DFT results

Task: estimate the r²SCAN result for Sc8IrZn2 in C2/m.
Answer: resistivity times mean free path along worst axis 40.3 ×10⁻¹⁶ Ω m² and spin polarisation of current 17 %

Task: estimate the r²SCAN result for calcium copper germanide (CaCuGe3) in P2/m.
Answer: states at the Fermi level per eV per atom of its element (Ca 3d) 0.26, states at the Fermi level per eV per atom of its element (Cu 3d) 0.10, states at the Fermi level per eV per atom of its element (Ge 4s) 0.039 and states at the Fermi level per eV per atom of its element (Ge 4p) 0.26

Q: What does r²SCAN+rVV10 give for AuBi in P63/mmc (remark: metallic, and in good metals electrons carry most of the heat)?
A: The bulk over shear modulus is 4.96, the longitudinal sound speed is 2.94 km/s, the transverse sound speed is 1.17 km/s, the mean sound speed is 1.33 km/s, the Debye temperature is 135 K and the minimum lattice thermal conductivity is 0.34 W/(m K).

Task: estimate the r²SCAN result for Sr2Pd3CuGe4 in P-4m2.
Answer: resistivity times mean free path along worst axis 18.0 ×10⁻¹⁶ Ω m²

Task: estimate the r²SCAN result for silver rhodium sulfide (AgRhS2) in P2_1/m.
Answer: electron mass (normal to the ab plane) 0.28 m_e, electron mass (along b) 0.33 m_e and electron mass (along a) 0.37 m_e

Task: estimate the r²SCAN result for barium calcium iridium oxide (BaCa2IrO5) in Immm.
Answer: unscreened plasma energy of free electrons 2.52 eV, least unscreened plasma energy over polarisations 0.14 eV, lowest plasmon 2.01 eV, width of clear window above plasmon 1.90 eV, sunlight absorbed by an opaque piece 71 % and daylight through a 10 nm film 94 %

Task: estimate the r²SCAN result for titanium platinum carbide (Ti3PtC2) in P6_3/mmc.
Answer: volume 12 Å³ per atom

Q: What does r²SCAN give for tin vanadium selenide (SnV4Se8) in C2/m?
A: The volume is 23 Å³ per atom.

Q: What does r²SCAN give for P2 S7 Zn2 in C2?
A: The mean Bader charge (Zn) is 0.97 e, the mean Bader charge (P) is 1.59 e and the mean Bader charge (S) is -0.73 e.

Task: estimate the r²SCAN result for lanthanum chromium aluminum germanide (La3CrAl3Ge2) in P-62m.
Answer: net moment 0.0 μB per atom

Task: estimate the r²SCAN+rVV10 result for Br4 I1 Tl3 in Pmmn.
Answer: calculated least direct gap with spin-orbit coupling 1.13 eV

Task: estimate the r²SCAN+rVV10 result for KLi3Th2Se6 in C2/m.
Answer: volume 26 Å³ per atom

Q: What does r²SCAN give for rubidium platinum hydride (Rb2PtH4) in P4_2/mnm?
A: The cohesive energy with spin-orbit coupling is 2.75 eV/atom.

Q: What does r²SCAN give for Sc4Rh2PtSn intermetallic in R-3m?
A: The width of hyperbolic range is 0.00 eV and the mean interband ε2 from 800 to 2500 nm is 34.

Q: What does r²SCAN give for WMnRuGa intermetallic in F-43m?
A: The energy of formation is -0.1 eV per atom.

Q: What does r²SCAN+rVV10 shifted to the HSE06 gap give for C21H19P in P1?
A: The refractive index at 589 nm (at 19° from b) is 1.83, the refractive index at 589 nm (at 20° from a) is 1.89 and the refractive index at 589 nm (at 36° from c) is 2.09.

Q: What does r²SCAN give for YNiIn4 in Cmcm?
A: The reflectance (450 nm) is 61 %, the reflectance (550 nm) is 62 %, the reflectance (633 nm) is 62 % and the reflectance (650 nm) is 62 %.

Task: estimate the r²SCAN result for lanthanum aluminum germanide (LaAl3Ge3) in R-3.
Answer: field gradient Vzz (La) -1.08 ×10²¹ V/m², field gradient's asymmetry (La) 0.00, quadrupole coupling size (La) 5.40 MHz, highest NQR line (La) 1.16 MHz, field gradient Vzz (Al) 0.27 ×10²¹ V/m² and field gradient's asymmetry (Al) 0.76

Task: estimate the r²SCAN result for Sc3Rh2Cu in P4/mmm.
Answer: elastic constant (C11) 209 GPa, elastic constant (C12) 85.5 GPa, elastic constant (C13) 93.7 GPa, elastic constant (C33) 182 GPa, elastic constant (C44) 54.0 GPa and elastic constant (C66) 50.6 GPa

Task: estimate the r²SCAN+U result for zinc cobalt fluoride (Zn2CoF6) in R3.
Answer: mean Bader charge (Zn) 1.52 e, mean Bader charge (Co) 1.56 e and mean Bader charge (F) -0.77 e

Q: What does r²SCAN give for O11 P4 Sn1 in Cmce?
A: The energy of formation is -2.1 eV per atom.

Q: What does r²SCAN give for the Mössbauer signal from 99Ru nuclei in V5MoRu4 intermetallic in P4/mmm?
A: The mean isomer shift against Ru metal is 0.07 mm/s.

Task: estimate the r²SCAN result for cobalt ruthenium silicide (CoRuSi) in P4/nmm (remark: metallic, and in good metals electrons carry most of the heat).
Answer: bulk over shear modulus 2.69, longitudinal sound speed 6.30 km/s, transverse sound speed 3.14 km/s, mean sound speed 3.53 km/s, Debye temperature 456 K and minimum lattice thermal conductivity 1.3 W/(m K)

Task: estimate the r²SCAN result for strontium platinum tin antimonide (Sr2Pt4SnSb3) in P-4m2.
Answer: interband ε2 (3 eV) 7.0 and interband ε2 (5 eV) 7.3